{"compound": "wurtzite GaN", "space_group": "P63mc", "system": "Be on Ga's site next to Fe on Ga's site, charge 0, spin 3, about C1 symmetry, nucleus: Ga with 4 N at 1.93 to 1.95 Å, 5.52 Å from the atom with the most spin", "method": "PBEsol on HSE06 geometries", "remark": "a state with opposed spins is lower; not HSE06's ground state; not a gapped ground state in this method; the isotropic part lacks core polarization", "isotropic ⁶⁹Ga hyperfine coupling a [MHz]": -12.4, "axial ⁶⁹Ga hyperfine coupling b (A∥ = a + 2b) [MHz]": 0.37}